r2SCAN meta-GGA predicts that the (10-10) surface of Fe6Ga in R-3m has a surface formation energy of 2.40 J/m2.